compound & symmetry & system & functional & result \\
\hline
FeCo$_2$Ga & Fm$\bar{3}$m, no. 225 & P = 6 GPa & PBEsol+DMFT & largest lasting moment of a d shell in the paramagnet 2.563 μB; largest instantaneous moment of a d shell 2.773 μB \\
WNiP & P$\bar{6}$2m, no. 189 & - & PBEsol+DMFT & largest lasting moment of a d shell in the paramagnet 0.042 μB; largest instantaneous moment of a d shell 0.990 μB; mass enhancement of the quasiparticles 1.079 \\
Co$_2$GaGe & Fm$\bar{3}$m, no. 225 & ε_[111] = +0.75%, uniaxial & PBEsol+DMFT & largest lasting moment of a d shell in the paramagnet 0.348 μB; largest instantaneous moment of a d shell 1.372 μB; mass enhancement of the quasiparticles 1.649 \\
AuRhGeS$_4$ & Imma, no. 74 & - & PBEsol+DMFT & largest lasting moment of a d shell in the paramagnet 0.044 μB; largest instantaneous moment of a d shell 1.192 μB \\